Computed values

Compound	Case	Theory	Remark	Result
bare AlN(101̄0) surface	Al atom (in C4H10Al; bonded to 2 C, and to 2 N of the surface) of reacted AlEt3 (split into C4H10Al (on Al and N) and C2H5 (on Al)), adsorbate coverage of 1.08 per nm²	HSE06 ΔSCF on r2SCAN+rVV10 geometries	its lab check passed, but had no case like this; its calibration, in a metal, may not carry over; other products may be lower	BE(Al 2p3/2) relative to E_vac of the surface prior to adsorption (single-line experimental calibration) 78.38 eV
clean surface of Al₂O₃ in the amorphous phase	surface Al atom (bonded to 4 O; 2.4 Å below the adsorbate-free surface's top heavy atom) beside intact adsorbed ZnEt2, adsorbate coverage of 0.90 per nm²	r2SCAN ΔSCF on r2SCAN+rVV10 geometries	its lab check passed, but had no case like this; one small patch, and a learned potential made the glass; its calibration, in a metal, may not carry over; at best metastable, as a reacted form is lower; a bond of the surface opens	BE(Al 2p3/2) relative to E_vac of the surface prior to adsorption (single-line experimental calibration) 80.17 eV
pristine aluminum (111) substrate	surface Al atom (bonded to 3 Al, and to F and N of the adsorbate; 1.1 Å above the adsorbate-free surface's top heavy atom) beside reacted NF3 (split into N (on Al) and 3 × F (on Al)), adsorbate coverage of 0.91 per nm²	r2SCAN ΔSCF on r2SCAN+rVV10 geometries	its lab check passed, but had no case like this; other products may be lower	Al 2p3/2 BE (vs. E_F, one-point calibration to experiment) 73.09 eV; XPS chemical shift of Al 2p3/2 from the substrate component 0.44 eV; initial-state component of the Al 2p3/2 binding energy shift with respect to the substrate line -0.12 eV; final-state (screening) contribution to the Al 2p3/2 binding energy shift from the substrate line 0.56 eV
TiN(111), with a full layer of NH in the places of the next N	Al atom (bonded to 2 C and Cl, and to N of the surface) of intact adsorbed AlMe2Cl, coverage 1.08 per nm²	PBEsol ΔSCF on r2SCAN+rVV10 geometries	its lab check passed, but had no case like this; an idealized termination; its calibration, in a metal, may not carry over; a bond of the surface opens	Al 2p3/2 BE (vs. E_F, one-point calibration to experiment) 72.90 eV
pristine platinum (111) substrate	Al atom (in AlCl2; bonded to 2 Cl, and to 2 Pt of the surface) of the adsorbed product of the step AlCl3 → AlCl2* + Cl*, adsorbate coverage of 0.94 per nm²	r2SCAN ΔSCF on r2SCAN+rVV10 geometries	its lab check passed, but had no case like this; the program warned about the relaxation's electronic state; its calibration, in a metal, may not carry over; the product may have lower forms	Al 2p3/2 BE (vs. E_F, one-point calibration to experiment) 73.15 eV
bare (010)-oriented β-Ga₂O₃ surface	Al atom (in C2H6Al; bonded to 2 C, and to 2 O of the surface) of reacted AlMe3 (split into C2H6Al (on Ga and O) and CH3 (on Ga)), adsorbate coverage of 0.73 per nm²	r2SCAN ΔSCF on r2SCAN+rVV10 geometries	its lab check passed, but had no case like this; the surface is metastable, as it has a lower form; its calibration, in a metal, may not carry over; other products may be lower	BE(Al 2p3/2) relative to E_vac of the surface prior to adsorption (single-line experimental calibration) 80.11 eV
bare NiAl(110) surface	surface Al atom (bonded to 6 Ni and 4 Al, and to O of the adsorbate; 0.1 Å above the adsorbate-free surface's top heavy atom) beside intact adsorbed phenol, adsorbate coverage of 1.08 per nm²	r2SCAN ΔSCF on r2SCAN+rVV10 geometries	its lab check passed, but had no case like this; its calibration, in a metal, may not carry over	Al 2p3/2 BE (vs. E_F, one-point calibration to experiment) 72.73 eV
Ge(100)-p(2×2) (clean, buckled dimers)	Al atom (bonded to 2 C and Cl, and to Ge of the surface) of intact adsorbed AlMe2Cl, adsorbate coverage of 0.78 per nm²	PBEsol ΔSCF on r2SCAN+rVV10 geometries	its lab check passed, but had no case like this; its calibration, in a metal, may not carry over; at best metastable, as a reacted form is lower	BE(Al 2p3/2) relative to E_vac of the surface prior to adsorption (single-line experimental calibration) 77.58 eV
amorphous Ta₂O₅ surface with OH at an areal density of 4.7 nm⁻²	Al atom (in C2H5Al; bonded to C, and to 3 O of the surface) of the adsorbed product of the step O-H* + O-AlEt2* → (O)2AlEt* + C2H6 (earlier: AlEt3 monomer binds at O-H and loses Et as C2H6), adsorbate coverage of 0.79 per nm²	r2SCAN ΔSCF on r2SCAN+rVV10 geometries	its lab check passed, but had no case like this; one small patch, and a learned potential made the glass; the surface is metastable, as it has a lower form; its calibration, in a metal, may not carry over; the product may have lower forms	BE(Al 2p3/2) relative to E_vac of the surface prior to adsorption (single-line experimental calibration) 78.40 eV
amorphous HfO₂ surface with OH at an areal density of 6.7 nm⁻²	Al atom (in CH4AlO; bonded to O and C, and to 2 O of the surface) of the adsorbed product of the step O-AlMe2* + H2O → O-AlMe(OH)* + CH4 (earlier: AlMe3 monomer binds at O-H and loses Me as CH4), adsorbate coverage of 0.84 per nm²	PBEsol ΔSCF on r2SCAN+rVV10 geometries	its lab check passed, but had no case like this; one small patch, and a learned potential made the glass; its calibration, in a metal, may not carry over; the product may have lower forms	BE(Al 2p3/2) relative to E_vac of the surface prior to adsorption (single-line experimental calibration) 78.14 eV
H-terminated Si₀.₅Ge₀.₅(100)-(2×1) (one H per dimer atom)	Al atom (in C2H6Al; bonded to 2 C, and to Si of the surface) of the adsorbed product of the step Si-H* + AlMe3 → Si-AlMe2* + CH4, adsorbate coverage of 0.82 per nm²	HSE06 ΔSCF on r2SCAN+rVV10 geometries	its lab check passed, but had no case like this; one random arrangement of the alloy; its calibration, in a metal, may not carry over; the product may have lower forms	BE(Al 2p3/2) relative to E_vac of the surface prior to adsorption (single-line experimental calibration) 77.99 eV
hydroxyl-terminated hexagonal La₂O₃(0001) with a surface OH density of 10.0 nm⁻²	Al atom (in CH4AlO; bonded to O and C, and to 2 O of the surface) of the adsorbed product of the step O-AlMe2* + H2O → O-AlMe(OH)* + CH4 (earlier: AlMe3 monomer binds at O-H and loses Me as CH4), adsorbate coverage of 0.83 per nm²	PBEsol ΔSCF on r2SCAN+rVV10 geometries	its lab check passed, but had no case like this; one of several forms of this termination; the surface is metastable, as it has a lower form; its calibration, in a metal, may not carry over; the product may have lower forms; a little less sure, as it converged slowly	BE(Al 2p3/2) relative to E_vac of the surface prior to adsorption (single-line experimental calibration) 76.87 eV